With PBE, we obtain for Mo2PtCu [P4mm] a mean density of states in a window of roughly ±0.2 eV centred on EF of 0.741 states/eV per atom and a ⟨vF⟩ of 2.771 10⁵ m/s.

Calculations on hcp Mg [P63/mmc] with LAK yield a mean density of states in a window of roughly ±0.4 eV centred on EF of 0.320 states/eV per atom.

With GFN1-xTB (tight binding), we obtain for Al2PAs [P3m1] a V/N of 21 Å³ per atom.

Calculations on Cs2SnBr2Cl4 [I4/mmm] with PET-OMat-S (machine-learned potential) yield a Debye temperature from elastic wave velocities of 109.3 K.

Calculations on Ge3Si [P-4m2] (-1.5% biaxial strain in the (001) plane) with GFN1-xTB (tight binding) yield a V/N of 23 Å³ per atom.

Calculations on HfMoTi2N4 [I-4m2] with PBEsol yield a wavenumber of the lowest-lying optical phonon at the Brillouin zone centre (negative if imaginary) of -90.57 cm^-1.

When PbSe (clausthalite, Fm-3m) at ambient pressure is measured, the density is 8.1 g/cm³ (288 K). When PbSe (cubic, Fm-3m) at ambient pressure is measured, a = 6.124 Å (299 K). Calculations on B1 PbSe (pressure: 6 GPa) with PBEsol yield an a-axis length of 5.916 Å, a ρ_calc of 9.179 g/cm3, a mean nearest-neighbor separation of 2.958 Å, a shortest bond length from Pb to its first coordination sphere of 2.958 Å, a d_max from Pb to its first coordination shell of 2.958 Å and a volume change of -8.931 %.

With PBEsol, we obtain for PdS [P4_2/mmc] a Hill-averaged shear modulus GH of 20.17 GPa, a modulus of elasticity (Hill average) of 57.18 GPa, a second-order elastic constant C11 of 156.1 GPa, a second-order elastic constant C12 of 56.42 GPa, a second-order elastic constant C13 of 113.1 GPa and a second-order elastic constant C33 of 248.2 GPa.

In the lab, unstrained ZnTe (F-43m) shows a longitudinal speed of sound of 3.8 km/s (298 K). In the lab, unstrained ZnTe (zincblende, F-43m) shows a Debye temperature of 223 K (from elastic constants, low-temperature limit). With PBEsol, we obtain for ZnTe [F-43m] (-1.5% equibiaxial strain in (110)) a polycrystalline longitudinal sound velocity of 3.889 km/s, a polycrystalline shear wave velocity of 2.035 km/s and a Debye temperature from elastic wave velocities of 224.8 K.

Calculations on breithauptite (NiSb) [P63/mmc] with LDA yield a mean density of states in a window of roughly ±0.2 eV centred on EF of 0.524 states/eV per atom and a ⟨vF⟩ of 5.939 10⁵ m/s.

Calculations on NbRuNiAl [P4mm] with PBE (remark: doubtful: it includes the strain energy of another functional's geometry) yield a heat of formation of -0.4 eV atom⁻¹.

Calculations on TiMoCu2 [P-6m2] (lattice fixed to that of TiTaCu2) with r²SCAN yield a mean density of states in a window of roughly ±0.2 eV centred on EF of 1.034 states/eV per atom, an unscreened plasma energy averaged over polarisation directions of 4.617 eV, an unscreened plasma energy in the basal plane of 4.753 eV, a ħω_p,c of 4.333 eV, a direction-averaged ρλ of 8.701 10⁻¹⁶ Ω m² and an in-plane ρ0 × λ (⊥ c) of 8.242 10⁻¹⁶ Ω m².